formula  system  theory  remark  log10 of an upper bound on the high-pressure rate constant in s⁻¹ (200 °C)  log10 of an upper bound on the high-pressure rate constant in s⁻¹ (300 °C)  log10 of an upper bound on the high-pressure rate constant in s⁻¹ (400 °C)
gas-phase reaction SiH3(dmae) → SiH3 + dmae  dmae: 2-dimethylaminoethoxo  a collision-limit estimate on CCSD(T)//PBE0-D3(BJ)  not checked against measurements  -32.3  -23.3  -16.9
gas-phase reaction Cu(nacnac)(PF3) → Cu(nacnac) + PF3  nacnac: N,N'-dimethyl-2,4-pentanediiminato  a collision-limit estimate on PBE0-D3(BJ)  not checked against measurements  4.2  6.7  8.4
gas-phase reaction Y(hfac)3 → Y(hfac)2 + hfac  hfac: hexafluoroacetylacetonato  a collision-limit estimate on ωB97M(2)//PBE0-D3(BJ)  not checked against measurements  -34.0  -24.3  -17.5
gas-phase reaction InMe3(PMe3) → InMe3 + PMe3  -  a collision-limit estimate on CCSD(T)//PBE0-D3(BJ)  not checked against measurements  10.4  11.8  12.7